DFT results

Al2MgLi2S5 (space group P21, no. 4)
functional: HSE06 hybrid DFT
theoretical smallest direct gap: 4.99 eV